r2SCAN meta-GGA gives Pd5Hf3 (P4/mmm) a density of states within about 0.4 eV of the Fermi energy of 0.498 states/eV per atom.

r2SCAN+D3(BJ) gives Mg-site Cu (CuMg) in Zn2MgO3 (C222_1) (site fraction 1/8) a total magnetic moment per cell of 1 μ_B and a maximum local spin moment of 0.664 μ_B.

HSE06 hybrid DFT predicts that the (110) face of Pd2Pt2Co (I4/mmm) (slab thickness = 7.6 Å) has a WF of 5.06 eV.

HISS predicts that the (010) surface of MgY2HfO6 (P21/c) (8.5 Å film) has a calculated minimum direct energy gap of 5.185 eV.

rev-vdW-DF2 predicts that Ir4Mg2SrSi4 (I-42m) has a density of states within about 0.4 eV of the Fermi energy of 0.380 states/eV per atom.

GGA-PBEsol predicts that the (010) face of Ga2InSb3 (C222_1) (slab thickness = 9.4 Å) (remark: doubtful: the cells may differ in a second way, such as a distortion that only some of them made, so their differences needn't come from the stated change) has a density of states within about 0.2 eV of the Fermi energy of 0.385 states/eV per atom.

PET-MAD-S 1.6 (machine-learned potential) gives Mg-site Al (AlMg) (site 3 of 3) in InMg5 (C2/m) (site fraction 1/45) a ΔE_sub of 0.18 eV.

GGA-PBEsol gives Mg-site Mo (MoMg) in wurtzite-stannite Cu2MgSiS4 (site fraction 1/4) a total magnetic moment per cell of 2 μ_B and a maximum local spin moment of 1.115 μ_B.